r2SCAN gives orthorhombic LaNaO₄Si [Pnma, orthorhombic] a volume of 14.5 Å³ per atom.

r2SCAN+rVV10 gives orthorhombic AgAlI₄ (silver aluminum iodide) [Pnma, orthorhombic] a shear modulus of 6 GPa and a Young's modulus of 15 GPa.

r2SCAN predicts that monoclinic FeB₂ (iron boride) [P2₁/m, monoclinic] has a calculated band gap of 0.00 eV.

r2SCAN+U+rVV10 predicts that rhombohedral Ni₆Ta₂Mo₂O₁₇ (nickel tantalum molybdenum oxide) [R32, rhombohedral] has a bulk modulus of 88 GPa.

HSE06 predicts that rhombohedral Ba₃SnTe₄ (barium tin telluride) [R3m, rhombohedral] has a calculated band gap of 1.59 eV.

r2SCAN+rVV10 predicts that a (210) slab of triclinic Cs₆Pb₅InBr₁₈ (cesium lead indium bromide) [P1̄, triclinic] has a surface energy of 0.23 J/m².

r2SCAN, with faces that a learned potential relaxed and DFT didn't gives trigonal KCr₆Te₈ (potassium chromium telluride) [P3̄, trigonal] a formation energy of a 5 nm particle, from slabs that a learned potential relaxed and DFT didn't of -0.403 eV per atom.

r2SCAN predicts that a (101̄2) slab of trigonal intermetallic Fe₂Rh₃Zn [P3̄m1, trigonal] has a surface energy of 2.21 J/m².

r2SCAN predicts that a (112) slab of TiNiSi-type NbOsSi has a work function of 4.68 eV.

r2SCAN predicts that monoclinic ScZr₂₃N₃₂ (scandium zirconium nitride) [Pm, monoclinic] has a volume of 12.4 Å³ per atom.

r2SCAN+rVV10 predicts that a (130) slab of monoclinic RbGaSe₂ (rubidium gallium selenide) [C2/c, monoclinic] has a surface energy of 0.26 J/m².

r2SCAN+rVV10 gives Ag2HfCl6 [P-31m] a density of 4.73 g/cm³, an energy above competing phases of 9 meV/atom and a cohesive energy of 3.83 eV/atom.

r2SCAN+U+rVV10 gives trigonal Mn₅MoO₁₃ (manganese molybdenum oxide) [P3̄, trigonal] a bulk modulus of 50 GPa.

HSE06 gives monoclinic GeLaRbS₃Se [P2₁, monoclinic] a calculated least direct gap of 3.43 eV.

r2SCAN predicts that orthorhombic BrI₄KSn₂ [Cmcm, orthorhombic] has an electronic permittivity by r2SCAN of 5.53.

r2SCAN gives the (0001) surface of Hf3C2S [P63/mmc] a surface energy of 1.54 J/m².

HSE06 predicts that a neutral O vacancy defect (Vac_O) in trigonal BaZnO₂ (barium zinc oxide) [P3₁21, trigonal] has a change of the net moment by a vacancy of 0.00 μB.

G₀W₀@r2SCAN (with r2SCAN's spin-orbit coupling added) predicts that orthorhombic GeO₂ [Pbca, orthorhombic] has a calculated least direct gap by G0W0 with spin-orbit coupling of 4.96 eV and a calculated excess of the least direct gap over the band gap by G0W0 with spin-orbit coupling of 0.02 eV.

the study of doping limits (r2SCAN, against HSE06's band edges) predicts that orthorhombic CuGe₂N₃ [Cmc2₁, orthorhombic] has a n-type doping limit below the conduction-band bottom of 1.18 eV.

r2SCAN predicts that ThMn12-type DyFe₁₁Ti [Imm2, orthorhombic] (remark: 4f levels left out) has a calculated band gap of 0.00 eV.

DD-r2SCANH with spin-orbit coupling gives ZnBe3O4 [I-42m] an excess of the least direct gap over the band gap by DD-r2SCANH of 0.00 eV.

r2SCAN+rVV10 predicts that trigonal Ba₆CsO₁₈Ru₄Ti [P3̄m1, trigonal] has a formation energy of -2.34 eV per atom.

HSE06 gives cubic Li₆O₂Te [Fm3̄m, cubic] a net magnetic moment of 0.00 μB per atom.

As measured, Zn (hcp, P63/mmc) has a bulk modulus of 72 GPa. r2SCAN predicts that hexagonal Zn [P6₃/mmc, hexagonal] has a bulk modulus of 69 GPa.